Computed values

crystal	space group	system	method	remark	result
monoclinic CSi3	Cm	-	PET-OMAD-S (machine-learned potential)	-	cell volume per atom 14.4 Å³/atom
LaCdGa2Al	I-4m2	-	HSE06	-	ΔEf -0.52 eV atom⁻¹
hexagonal BiTeF	P6_3mc	-	SOGGA	without LO-TO splitting	highest optical phonon frequency at Γ 215 cm-1
tetragonal Cu2AgAu	P4/mmm	-	PBEsol	-	Debye temperature from elastic constants 252.6 K
Ca4CdCuO6	C2/m	-	PBEsol	-	GH 49.36 GPa; VRH Young's modulus 128.9 GPa; maximum phonon frequency at Γ (simulation cell) 706.3 cm-1; max. atomic spin moment ms 0.497 Bohr magnetons; ν (Hill average) 0.306; aggregate compressional wave velocity VP 6.213 km/s
tetragonal AgTi2	I4/mmm	-	r2SCAN	-	average DOS within approximately ±0.2 eV of the Fermi level 0.611 states/eV per atom; ⟨vF⟩ 3.723 10⁵ m/s; intraband plasma frequency ωp (isotropic average) 3.980 eV; ħω_p,ab 3.695 eV; c-axis unscreened plasma energy 4.497 eV; direction-averaged ρλ 14.59 10⁻¹⁶ Ω m²
monoclinic KHS	P2_1/m	-	BEEF-vdW	without LO-TO splitting	highest optical phonon frequency at Γ 2620 cm-1
monoclinic SnPb2I6	C2/m	-	LDA (VWN)	-	theoretical smallest valence-to-conduction band gap at the same k-point 1.841 eV
AuAsS2	Pm	-	HSE06+D3	-	⟨d⟩ from the As site to its 4 NNs 2.263 Å
B2AsSb	R3m	-1.5% uniaxial strain along [1-100]	HSE06	-	theoretical smallest valence-to-conduction band gap at the same k-point 2.163 eV
cubic AlPtW6	Pm-3	-	PET-MAD-S 1.6 (machine-learned potential)	-	cell volume per atom 15.6 Å³/atom
tetragonal Cd3ZnBa	I4mm	-	MS1	-	cell volume per atom 26.7 Å³/atom
cubic CdAu2Sc	Fm-3m	-	r2SCAN	-	average DOS within approximately ±0.2 eV of the Fermi level 0.504 states/eV per atom; ⟨vF⟩ 7.271 10⁵ m/s
NbRuNiAl	I-4m2	at 8 GPa	PBEsol	-	lowest zone-centre optic mode frequency (negative when imaginary) 169.6 cm-1
tetragonal TaRb2SI5	I4mm	-	HSE06	-	theoretical band gap 1.82 eV
monoclinic Nb3C2	C2/m	-	optB86b-vdW	-	theoretical band gap 0.00 eV
Al7P2As3Sb2	R3m	-	PET-MAD-S 1.6 (machine-learned potential)	-	cell volume per atom 24.0 Å³/atom
Pb2Zn2SSe3	R3m	-	HISS+SOC	-	cell volume per atom 28.7 Å³/atom
tetragonal VNa2KO4	I-42m	pressurized to 2.5 GPa	LDA	-	theoretical smallest valence-to-conduction band gap at the same k-point 3.808 eV
hexagonal SnV3C2	P6_3/mmc	-	PET-MAD-S 1.6 (machine-learned potential)	without LO-TO splitting	highest optical phonon frequency at Γ 642 cm-1
Ta2CrIr	P4/mmm	-3.6% biaxial strain in the (001) plane	r2SCAN	-	cell length a 3.023 Å; c lattice constant 6.534 Å; calculated density 16.85 g cm⁻³; mean nearest-neighbour distance 2.650 Å; min. Ta–1NN distance 2.608 Å; longest center-to-vertex distance in the Ta coordination polyhedron 3.548 Å
monoclinic GaIn2Sc6S3	C2/m	-	MACE-MPA-0 (machine-learned potential)	-	cell volume per atom 20.5 Å³/atom
rhombohedral ordered GeS0.8Se0.2	R-3m	-	PBEsol	without LO-TO splitting	highest optical phonon frequency at Γ 251 cm-1
monoclinic PbBrI	P2_1/m	(100) plane strained biaxially by +1%	r²SCAN+rVV10	-	cell length a 7.302 Å; b-axis length 4.528 Å; c lattice constant 7.830 Å; calculated density 5.749 g cm⁻³; mean nearest-neighbour distance 3.113 Å; min. Pb–1NN distance 3.057 Å